[HISS] Al vacancy near the interface of Si3N4 on the polar faces of Al0.25Ga0.75N, 1.4 Å inside Al0.25Ga0.75N from its N-polar (000-1) interface with Si3N4 (interface 2), bonded to 4 N (remark: one site in one model; a metastable level in HSE06; includes a wider rearrangement of the stack; the same calculation in HSE06 missed its lab check): energy of the +3/+2 transition level relative to the valence-band edge of Al0.25Ga0.75N = 1.64 eV, energy of the +2/+1 transition level relative to the valence-band edge of Al0.25Ga0.75N = 1.38 eV
[r²SCAN] O vacancy near the interface of SiO2 on the polar faces of Al0.25Ga0.75N, 1.4 Å inside a-SiO2, from interface 1, the metal face (0001) of Al0.25Ga0.75N against SiO2, site with 1 Ga + 2 Si neighbours (remark: one site in one model; a metastable level in HSE06; includes a wider rearrangement of the stack; the same calculation in HSE06 missed its lab check): energy of the -1/-2 transition level relative to the valence-band edge of Al0.25Ga0.75N = 2.36 eV
[TASK] V_Al near the Al2O3/Al0.25Ga0.75N(0001) interface, in Al0.25Ga0.75N, 0.8 Å from interface 1 (Al0.25Ga0.75N (0001), Ga face, against Al2O3), 3 N + 1 O neighbours (remark: one site in one model; one charge is only metastable; the defect moves or rebonds away from this site; includes a wider rearrangement of the stack; not converged with the cell's size; the same calculation in HSE06 missed its lab check): energy of the +4/+3 transition level relative to the valence-band edge of Al0.25Ga0.75N = -0.37 eV